First-principles data

crystal  space group  case  functional  remark  result  experimental value
SiP4SeCl2  P-1  gap: HSE06, wavelength: 589, thickness: 500  r²SCAN with independent particles and HSE06's gap, where absorption reaches 1 per μm  -  absorption onset (α = 1 μm⁻¹) 1.16 eV  -
Os2CaO6  #162  -  r²SCAN, with HSE06's ε∞  -  ε(0) 14.6  -
Cu2ZnSiTe3S  Cm  -  r2SCAN meta-GGA  -  theoretical Kane parameter Ep for the transition across the lowest direct bandgap 1.06 eV  -
Ag4Ba4Li2K2Po3Te9  #1  -  r²SCAN+rVV10  -  heat of formation -1.08 eV atom⁻¹  -
beta-AgI  -  -  DD-r²SCANH with spin-orbit coupling  -  smallest vertical gap relative to the band gap Eg, both from DD-r2SCANH 0.00 eV  -
WO2  #11  -  HSE06 with spin-orbit coupling  -  Eg (HSE06+SOC) 0.00 eV; E_inv (HSE06, negative for inverted bands) 0.61 eV; topological energy gap from the HSE06 hybrid functional 0.00 eV  -
γ-Si3N4  Fd-3m  -  r²SCAN+rVV10  -  net spin moment 0.00 μB per atom  -
Ni10Ge3O16  #166  -  r²SCAN+U  the magnetic order is undecided  maximum atomic magnetic moment μ_max 1.71 μ_B; magnetization 0.33 T; energy of the lowest non-ferromagnetic order relative to the ferromagnetic state -59 meV per magnetic atom  -
MgZnAs2  Pca21  -  r²SCAN+rVV10  -  theoretical smallest direct gap 1.31 eV  -
NiAs-type MgS  -  -  GW (G0W0 from r²SCAN)  -  theoretical band-gap energy 5.41 eV  -
BeI2  Pna21  -  r2SCAN meta-GGA  -  density 2.18 g cm⁻³; ΔE vs. competing phases 16 meV/atom; cohesive energy per atom 2.76 eV atom⁻¹  BeI2 (phase not stated): density 4.32 g/cm³ (298 K), cohesive energy 165.6 kcal/mol (298 K)
Bi3InS6  R3m  -  AMSET (on HSE06's bands)  -  μe in the photodiode 93.4 cm2/V·s; μp in the photodiode 51.9 cm2/V·s  -
SnSb4As3(10-11) surface  #160  -  r2SCAN meta-GGA  -  surface energy γ 0.32 J m-2  -
InSe  #58  temperature: 600, bands: hse06, carriers: electrons, doping: 19  strained cells' stresses (r²SCAN+rVV10)  -  input longitudinal modulus for the AMSET calculation 59 GPa  -
TaON(110) surface  #12  -  r2SCAN meta-GGA  -  valence band maximum below the vacuum level 6.64 eV  -
Y4TeSe3  #139  -  r²SCAN+rVV10  -  heat of formation -1.87 eV atom⁻¹  -
Sr2CsI5  #140  -  Boltzmann equation in r²SCAN  -  mean ratio of phonon line width to phonon frequency at 300 K (DFT-BTE, r2SCAN) 8.44 %  -
Ca6CBi2O(210) surface  #225  -  r2SCAN meta-GGA  may be polar  surface energy γ 0.87 J m-2  -
K2Ge2O3  #199  -  r²SCAN+rVV10  -  density 3.59 g cm⁻³; ΔE vs. competing phases 56 meV/atom; cohesive energy per atom 4.28 eV atom⁻¹  -
GaInTeSe  #160  -  r2SCAN meta-GGA  -  average volume per atom 31.3 A^3/atom  -
Al3InS6  #141  -  HSE06 hybrid DFT  -  heat of formation -1.07 eV atom⁻¹  -
MgTiTaN3  P63mc  -  r2SCAN meta-GGA  -  net spin moment 0.00 μB per atom  -
Sc6Zr2HC6O  #225  spin-orbit: if heavy  isotropic Eliashberg theory in r²SCAN  -  Tc (iso. Eliashberg, r2SCAN, incl. any SOC correction) 0.0 K  -
spinel Rh2MgO4  -  temperature: 300  r2SCAN meta-GGA  -  lattice contribution to the c-axis thermal conductivity at 300 K from Boltzmann transport theory at the r2SCAN level 56.03 W/m·K  -
HgAl2GeAs4  I-42m  -  r²SCAN+rVV10  -  density 5.49 g cm⁻³; ΔE vs. competing phases 37 meV/atom; cohesive energy per atom 3.36 eV atom⁻¹  -
Mg2TeS  #33  -  HSE06 hybrid DFT  -  theoretical band-gap energy 3.66 eV  -
Li2BC  P-6m2  -  r2SCAN meta-GGA  -  average volume per atom 10.0 A^3/atom  -
BiScO3  R3c  -  r²SCAN+rVV10  -  hole effective mass in the heaviest direction 3.82 mₑ; energy separation to the next band at the valence band maximum 0.14 eV; minimum energy spacing between the highest and second-highest valence bands near the band edge 0.00 eV; splitting between the spin-up and spin-down valence band maxima 0.00 eV  -
Mn2Gd2O7(331) surface  #227  -  r2SCAN meta-GGA  may be polar  surface energy γ 1.39 J m-2  -
AlMg2LiS4  #121  temperature: 300  Boltzmann equation in PET-MAD, on a structure that the potential relaxed and DFT didn't  -  κC/(κP + κC) at 300 K (phonon BTE, ML potential) 1.04 %; relative weight of the four-phonon channel in the scattering of phonons that carry heat, from MLIP-based Boltzmann transport at 300 K 8.7 %; MFP below which phonons contribute 50% of κ_lat at 300 K (ML potential, BTE) 102.5 nm; κ_lat (a axis, 300 K, MLIP-BTE) 18.11 W/m·K; κL along b at 300 K (BTE, MLIP) 18.11 W/m·K; c-axis phonon thermal conductivity κph at T = 300 K (Boltzmann transport equation, MLFF) 21.47 W/m·K  -
Cu2Si2As3P  #35  -  r2SCAN meta-GGA  -  heat of formation -0.11 eV atom⁻¹  -
Sc3O2S2  #166  -  DFT (PBEsol)  -  Allen–Dynes logarithmic average frequency 33.8 meV; London magnetic penetration depth of the defect-free crystal 95 nm; clean-limit coherence length 10 nm; superconducting gap variation over the Fermi surface 117 %; twice the first moment of the Eliashberg function α²F(ω) 1490 meV²  -